| formula | symmetry | functional | result |
|---|---|---|---|
| YZrFe6B4 | Pmmm, no. 47 | DFT-r2SCAN | resistivity–mean free path product along the worst axis 18.4 ×10⁻¹⁶ Ω m²; spin polarisation of the current 36 % |
| Sr2Ni16Ga | R3m, no. 160 | DFT-r2SCAN | resistivity–mean free path product along the worst axis 21.9 ×10⁻¹⁶ Ω m²; spin polarisation of the current 67 % |
| Ta6C5 | C2/m, no. 12 | DFT-r2SCAN | resistivity–mean free path product along the worst axis 21.9 ×10⁻¹⁶ Ω m² |
| LaNiSn | P-62m, no. 189 | DFT-r2SCAN | resistivity–mean free path product along the worst axis 85.7 ×10⁻¹⁶ Ω m² |
| Nb2CoRh | P4/mmm | DFT-r2SCAN | resistivity–mean free path product along the worst axis 13.9 ×10⁻¹⁶ Ω m² |
| BaSrMg2 | P4/mmm, no. 123 | DFT-r2SCAN | resistivity–mean free path product along the worst axis 26.9 ×10⁻¹⁶ Ω m² |
| Sc4N | C2/c | DFT-r2SCAN | resistivity–mean free path product along the worst axis 49.8 ×10⁻¹⁶ Ω m² |
| La3Rh9P2 | P-3m1, no. 164 | DFT-r2SCAN | resistivity–mean free path product along the worst axis 29.8 ×10⁻¹⁶ Ω m²; spin polarisation of the current -21 % |
| Ca2Zn3Al5 | Ibam, no. 72 | DFT-r2SCAN | resistivity–mean free path product along the worst axis 25.6 ×10⁻¹⁶ Ω m² |
| NdPd2Si | Pnma, no. 62 | DFT-r2SCAN | resistivity–mean free path product along the worst axis 58.6 ×10⁻¹⁶ Ω m² |
| LaSc2MgAu4 | R-3m | DFT-r2SCAN | resistivity–mean free path product along the worst axis 21.9 ×10⁻¹⁶ Ω m² |
| Mg6Cu6Zn | P6/mmm, no. 191 | DFT-r2SCAN | resistivity–mean free path product along the worst axis 11.7 ×10⁻¹⁶ Ω m² |
| LaNiPdSi2 | I-4m2, no. 119 | DFT-r2SCAN | resistivity–mean free path product along the worst axis 13.4 ×10⁻¹⁶ Ω m² |
| AcPdGa | P-6m2 | DFT-r2SCAN | resistivity–mean free path product along the worst axis 13.6 ×10⁻¹⁶ Ω m² |
| Cs2AcU3O12 | R-3m | DFT-r2SCAN | resistivity–mean free path product along the worst axis 137 ×10⁻¹⁶ Ω m²; spin polarisation of the current -99 % |
| Pd7InBi2 | I4/mmm, no. 139 | DFT-r2SCAN | resistivity–mean free path product along the worst axis 24.1 ×10⁻¹⁶ Ω m² |
| Co6NiPt5 | Immm, no. 71 | DFT-r2SCAN | resistivity–mean free path product along the worst axis 11.2 ×10⁻¹⁶ Ω m²; spin polarisation of the current 54 % |
| Pd4AuTe8 | R-3m, no. 166 | r2SCAN+rVV10 | resistivity–mean free path product along the worst axis 21.2 ×10⁻¹⁶ Ω m² |
| ScRu2Ga | P4/mmm, no. 123 | DFT-r2SCAN | resistivity–mean free path product along the worst axis 9.49 ×10⁻¹⁶ Ω m² |
| Ba2Au4GeSi3 | P-4m2, no. 115 | DFT-r2SCAN | resistivity–mean free path product along the worst axis 33.6 ×10⁻¹⁶ Ω m² |
| SrY4S6 | Cmcm | DFT-r2SCAN | resistivity–mean free path product along the worst axis 375 ×10⁻¹⁶ Ω m² |
| Sc2Cu | Cmcm, no. 63 | DFT-r2SCAN | resistivity–mean free path product along the worst axis 19.6 ×10⁻¹⁶ Ω m² |
| La5Bi2O12 | C2/m, no. 12 | DFT-r2SCAN | resistivity–mean free path product along the worst axis 737 ×10⁻¹⁶ Ω m² |
| TiNbAu4 | P4/mmm, no. 123 | DFT-r2SCAN | resistivity–mean free path product along the worst axis 12.6 ×10⁻¹⁶ Ω m²; spin polarisation of the current -1 % |
| Zr6RuIr | I4/mmm | DFT-r2SCAN | resistivity–mean free path product along the worst axis 26.9 ×10⁻¹⁶ Ω m² |
| LaMg4Pd2 | Cmmm, no. 65 | DFT-r2SCAN | resistivity–mean free path product along the worst axis 17.7 ×10⁻¹⁶ Ω m² |
| CePdSb2 | P4/nmm, no. 129 | DFT-r2SCAN | resistivity–mean free path product along the worst axis 60.4 ×10⁻¹⁶ Ω m² |
| Mn2GaB2 | Cmmm, no. 65 | DFT-r2SCAN | resistivity–mean free path product along the worst axis 15.1 ×10⁻¹⁶ Ω m² |
| Ca2IrAuC | P4/mmm, no. 123 | DFT-r2SCAN | resistivity–mean free path product along the worst axis 53.8 ×10⁻¹⁶ Ω m² |
| Sc11Mg9Co4 | Cmmm | DFT-r2SCAN | resistivity–mean free path product along the worst axis 29.5 ×10⁻¹⁶ Ω m²; spin polarisation of the current 40 % |
| ZrNi4B4 | P42/nmc, no. 137 | DFT-r2SCAN | resistivity–mean free path product along the worst axis 13.9 ×10⁻¹⁶ Ω m² |
| Hf2Te3Se | P-3m1, no. 164 | r2SCAN+rVV10 | resistivity–mean free path product along the worst axis 850 ×10⁻¹⁶ Ω m² |